| Formula | Symmetry | Case | Theory | Remark | Result |
|---|---|---|---|---|---|
| HfO2 | Pca21 | Ti on Hf's site next to interstitial H, charge -2, spin 1/2, about C1 symmetry, nucleus: O with 2 Hf at 2.02 to 2.12 Å and 1 Ti at 2.12 Å, 2.12 Å from the atom with the most spin | HSE06 | the electron may be partly the host's own | isotropic ¹⁷O HFCC 2.31 MHz; axial component of the ¹⁷O hyperfine tensor, (A∥ − A_iso)/2 -2.03 MHz; eQV_zz/h at the ¹⁷O nucleus 1.79 MHz; quadrupolar asymmetry parameter η_Q 0.61; net spin within the atom's Voronoi cell 0.014 electrons; p contribution to the site's PAW-sphere spin magnetisation 0.002 electrons |
| corundum (Al2O3) | - | Ga_Al-O_i associate, charge +1, spin 1/2, about C1 symmetry, nucleus: O with 1 O at 1.32 Å and 2 Al at 1.88 to 2.03 Å, 1.32 Å from the atom with the most spin | r2SCAN on HSE06 geometries | in a test radical the isotropic part was over 25% off the all-electron value | isotropic ¹⁷O HFCC -35.7 MHz; axial component of the ¹⁷O hyperfine tensor, (A∥ − A_iso)/2 -49.5 MHz |
| m-ZrO2 | - | N_O-Ta_Zr associate, charge -1, spin 1/2, on the O site with 4 Zr at a mean 2.21 Å, about C1 symmetry, nucleus: O with 3 Zr at 2.15 to 2.28 Å and 1 Ta at 2.26 Å, 2.26 Å from the atom with the most spin | PBEsol on HSE06 geometries | - | isotropic ¹⁷O HFCC 0.62 MHz; axial component of the ¹⁷O hyperfine tensor, (A∥ − A_iso)/2 -3.01 MHz; eQV_zz/h at the ¹⁷O nucleus 0.81 MHz; net spin within the atom's Voronoi cell 0.029 electrons |
| alpha-quartz SiO2 | P3221 | S on O's site next to interstitial Cu, charge 0, spin 1/2, about C1 symmetry, nucleus: O with 2 Si at 1.61 to 1.63 Å, 3.4 Å from the atom with the most spin | DD-PBE0 on HSE06 geometries | this charge is never the stable one | isotropic ¹⁷O HFCC -11.8 MHz; axial component of the ¹⁷O hyperfine tensor, (A∥ − A_iso)/2 -3.01 MHz; eQV_zz/h at the ¹⁷O nucleus -5.40 MHz; net spin within the atom's Voronoi cell 0.018 electrons |
| ordered Hf0.5Zr0.5O2 | No. 7 | Al_Zr-N_O associate, polar orthorhombic phase, Hf and Zr in alternate (001) planes, charge +1, spin 1/2, on the O site with 1 Hf and 2 Zr at a mean 2.11 Å, about C1 symmetry, nucleus: O with 2 Hf at 2.03 to 2.13 Å and 1 Zr at 2.11 Å, 2.61 Å from the atom with the most spin | DD-PBE0 on HSE06 geometries | - | isotropic ¹⁷O HFCC -8.07 MHz; axial component of the ¹⁷O hyperfine tensor, (A∥ − A_iso)/2 -4.94 MHz; eQV_zz/h at the ¹⁷O nucleus 1.64 MHz; net spin within the atom's Voronoi cell 0.028 electrons |
| wurtzite ZnO | No. 186 | vanadium-on-zinc substitution, charge +1, spin 1, about C3v symmetry, nucleus: O with 4 Zn at 1.96 to 1.98 Å, 3.8 Å from the atom with the most spin, mean of 6 alike | DD-PBE0 on HSE06 geometries | - | isotropic ¹⁷O HFCC -0.21 MHz; axial component of the ¹⁷O hyperfine tensor, (A∥ − A_iso)/2 -0.18 MHz; eQV_zz/h at the ¹⁷O nucleus -0.13 MHz; net spin within the atom's Voronoi cell 0.000 electrons |
| hexagonal La2O3 | No. 164 | vanadium-on-lanthanum substitution, charge +1, spin 1/2, about Cs symmetry, nucleus: O with 1 V at 1.77 Å and 3 La at 2.61 to 2.72 Å, 1.77 Å from the atom with the most spin, mean of 2 alike | PBEsol on HSE06 geometries | - | isotropic ¹⁷O HFCC 3.49 MHz; axial component of the ¹⁷O hyperfine tensor, (A∥ − A_iso)/2 -2.04 MHz; eQV_zz/h at the ¹⁷O nucleus 0.81 MHz; net spin within the atom's Voronoi cell -0.010 electrons |
| monoclinic Ga2O3 | - | C_O-Ca_Ga associate, charge 0, spin 1/2, on the O site with 3 Ga at a mean 1.91 Å and the Ga site with 6 O at a mean 2.00 Å, about C1 symmetry, nucleus: O with 1 C at 1.42 Å and 2 Ga at 1.91 to 2.18 Å, 1.42 Å from the atom with the most spin | PBEsol on HSE06 geometries | - | isotropic ¹⁷O HFCC -7.88 MHz; axial component of the ¹⁷O hyperfine tensor, (A∥ − A_iso)/2 -24.6 MHz; eQV_zz/h at the ¹⁷O nucleus -6.87 MHz; net spin within the atom's Voronoi cell 0.144 electrons |